compound; symmetry; system; functional; remark; result
orthorhombic As1 S4 Tm5; Immm, no. 71; -; r2SCAN; 4f levels left out; calculated band gap 0.00 eV
tetragonal ordered AlAs0.5P0.5; P-4m2, no. 115; (113) surface plane; r2SCAN; -; surface energy 1.18 J/m2
tetragonal As1 Bi1 In2; I-42d, no. 122; -; r2SCAN+rVV10; -; net moment 0.00 μB/atom
monoclinic Al1 O9 V3; C2/c, no. 15; -; HSE06; -; "calculated least direct gap 4.04 eV; density 2.82 g/cm³; energy above competing phases -11 meV/atom"
tetragonal ordered In0.5Al0.5Sb; P-4m2, no. 115; -; GW (G0W0 from r2SCAN); -; calculated band gap 1.32 eV
double perovskite barium manganese tungstate; Fm-3m, no. 225; -; HSE06; -; volume 13.8 Å³/atom
PbZrO4; P2/c; -; PBEsol; -; calculated band gap 1.80 eV
rhombohedral ordered GeTe0.5Se0.5; R-3m, no. 166; -; r2SCAN+rVV10; -; energy of formation -0.08 eV/atom